Mn₄GeS₈ (#216)
functional: PET-OMat-S (machine-learned potential)
bulk modulus: 107 GPa

ordered AlAs₀.₅Sb₀.₅ (#160)
functional: r2SCAN meta-GGA
hole effective mass mh* harmonically averaged over directions: 0.225 m_0

VNb₂WO₈ (#6), -1.5% uniaxial strain parallel to [100]
functional: DFT (PBEsol)
remark: doubtful
D(E) averaged from about 0.4 eV below to about 0.4 eV above EF: 0.475 states/eV per atom

TiZnCu₂S₄ (#121)
functional: DFT (PBEsol)
remark: doubtful
static εr: 14.7

PtAs₂ (platinum diarsenide) (#205)
functional: HSE06 hybrid DFT
calculated band gap Eg: 0.51 eV
observed: band gap = 0.5 eV (ceramic, thermal gap, approximate, resistivity vs temperature)

PtNa₂O₂ (#71), +2.4% biaxial strain parallel to (001), zero out-of-plane strain
functional: DFT (PBE)
mean distance to the closest neighbouring atom: 2.215 Å
min. O–1NN distance: 2.086 Å
largest O–ligand distance in the first coordination shell: 2.086 Å

In₂Cd₃SiO₈ (#8)
functional: r2SCAN meta-GGA
remark: doubtful: it includes the strain energy of another functional's geometry
ΔEf: -1.57 eV per atom

Sn₂CuAg₅ (#25)
functional: DFT (PBE)
cell volume per atom: 18.6 Å^3/atom

Hf₂SnZrSi₂O₁₂ (#5), -3% uniaxial strain parallel to [010]
functional: DFT (PBE)
electron effective mass: 0.90 m_0

Mg6ZnO7 (R-3m)
functional: DFT (PBEsol)
electron effective mass: 0.42 m_0

Mo₂WZrS₈ (#25), +2% uniaxial strain parallel to [100]
functional: GFN1-xTB (tight binding)
remark: doubtful: it relaxed to a cell whose proportions differ from the given one's by over 8%
cell volume per atom: 18.6 Å^3/atom

Hf₂PbSrO₆ (#121)
functional: WC
remark: doubtful: it includes the strain energy of another functional's geometry
ΔEf: -3.23 eV per atom

CdPbO₂ (#129)
functional: rev-vdW-DF2
ΔEf: -1.07 eV per atom

ordered MoSe₀.₅Te₁.₅ (#156), under biaxial strain of -1% in the (0001) plane
functional: GW (G0W0 from PBE)
calculated Eg^dir: 1.188 eV

C15 Fe₂Zr
functional: RPBE
net magnetic moment μ: 1.00 μ_B/atom
observed: saturation moment per atom = 1.07 μB (C15, 4.2 K)

ordered In₀.₅Sc₀.₅N (#160)
functional: PET-MAD-S 1.6+D3(BJ) (machine-learned potential)
ΔEf: -1.03 eV per atom